PdNiSi2 (Pmn21) / GGA-PBE / unit cell dimension a: 3.414 Å / lattice parameter b: 5.429 Å / unit cell dimension c: 5.919 Å
FeCoB(110) surface (Fmmm), t_film = 5.3 Å / DFT-LDA / magnetization M: 1.01 μB per atom
HgTeWO₆ (P-42₁m) / HSE06@PBE / computed bandgap: 3.76 eV
α-mercury(II) iodide (P4₂/nmc), two-dimensional crystal, 3-layer-thick film / GLLB-SC / computed Eg (direct): 2.468 eV [lab value: bulk HgI2 (tetragonal, P42/nmc): band gap = 2.13 eV (298 K)]
Hf₂ZrCN₂ (P3m1), neutral Hf vacancy (V_Hf) (next to 3 C and 3 N), 24-site supercell, all Δμ = 0 relative to the elemental phases / r²SCAN / formation energy: 4.47 eV
tungsten trisulphide (WS₃) (P4/ncc), two-dimensional crystal, 2-layer-thick film / r2SCAN+D3(BJ) / VBM depth below vacuum: 5.97 eV
Al₁₄GeP₁₂As₃ (Cm) / DFT-LDA (remark: doubtful) / maximum atom-resolved spin moment: 0.000 Bohr magnetons
indium(III) phosphide (InP), (110) facet, t_film = 12.6 Å / HSE06@PBE / computed bandgap: 1.57 eV [lab value: bulk InP (cubic, F-43m): band gap = 1.34 eV (293 K)]
LiAl3 (I4/mmm), (100) surface, 8.1 Å film / GGA-PBE / surface energy γ: 0.90 J/m²
In₃P₂Sb(100) surface (I-4m2), t_film = 6.5 Å / HSE / computed Eg (direct): 1.320 eV
sinoite (disilicon dinitride oxide), neutral native Si interstitial (Siᵢ), 30-site supercell, all Δμ = 0 relative to the elemental phases / GGA-PBE (remark: doubtful: it includes the strain energy of another functional's geometry) / formation energy: 5.55 eV
IrSn₄ (Ccce) / GGA-PBEsol / unit cell dimension a: 6.364 Å / lattice parameter b: 11.31 Å / unit cell dimension c: 6.324 Å / ρ: 9.736 g/cm^3 / average distance from each atom to its closest neighbor: 2.746 Å / shortest interatomic distance d_min: 2.746 Å